BP, nanosheet | PET-MAD-S 1.6+D3(BJ) (machine-learned potential) | mean in-plane Young's modulus of the sheet 143.5 N/m
Mg2GeSiN4 (space group Pc), -1% uniaxial strain along [100] | LDA | lattice constant a 4.997 Å | lattice constant b 6.522 Å | lattice constant c 5.352 Å | density 3.910 g/cm³ | mean distance to the nearest neighbour 1.844 Å | shortest distance from Si to its first shell of neighbours 1.738 Å
vacancy-ordered double perovskite Rb2SnBr6, keeping the Cs2SnBr6 lattice | PBEsol | birefringence (extraordinary less ordinary index) 0.000
ordered Hf0.5Zr0.5N (space group Pmmn, #59), +2% isotropic strain within the (001) plane | PBEsol | volume 11.9 Å³/atom
InBPSb (space group Pmm2, #25) | r²SCAN+rVV10 (remark: doubtful) | mean Fermi velocity 6.723 10⁵ m/s
ordered ScTa0.5Nb0.5O4 (space group P2, #3), uniaxial strain ε = -1.5% along [001] | r2SCAN | volume 11.6 Å³/atom
Ca2H3NO6 (space group P-62m, #189) | HSE06@PBE | calculated smallest direct gap 5.447 eV
RuCu2Al (space group F-43m) | PBE | formation energy -0.15 eV/atom
TiO2 (space group I4_1/amd, #141), keeping the HfO2 lattice | PBE (remark: without LO-TO splitting) | highest zone-center phonon 464 cm-1 [observed: unstrained TiO2 (rutile, P42/mnm): highest zone-centre phonon 826 cm⁻¹ (Raman-active B2g mode)]
TlGaTeSe (space group P4/mbm) | PBE | electron effective mass 0.40 m_e
HfSiC2 (space group P6_3mc, #186) | PBEsol | elastic constant C13 127.8 GPa | elastic constant C33 266.3 GPa | elastic constant C44 29.94 GPa | Poisson's ratio (Hill average) 0.354 | longitudinal speed of sound in a polycrystal 5.809 km/s | transverse speed of sound in a polycrystal 2.762 km/s
w-BN (space group P63mc), -3% uniaxial strain along [0001] | PBE | hole mass (harmonic mean over directions) 0.739 m_e | energy relative to the unstrained cell 18.04 meV/atom | uniaxial stress, positive in tension -33.14 GPa